Computed values

| crystal | space group | case | theory | result |
|---|---|---|---|---|
| AgIrSc2 | P4/mmm | - | r²SCAN+SOC | density of states within about 0.4 eV of the Fermi level 0.563 states/eV per atom |
| B2 ruthenium aluminide | - | gadolinium substitutional on ruthenium, 6.25% Gd doping | r²SCAN | density of states within about 0.4 eV of the Fermi level 0.687 states/eV per atom; spin polarisation near the Fermi level -0.15 %; net spin moment of the cell 6.984 μB; largest spin moment on one atom 6.836 μB |
| Al3Ru6Ta2Ti | P-3m1 | - | LDA | density of states within about 0.4 eV of the Fermi level 0.510 states/eV per atom |
| TiCo2Al5 | P2/m | - | PBEsol | density of states within about 0.4 eV of the Fermi level 0.648 states/eV per atom |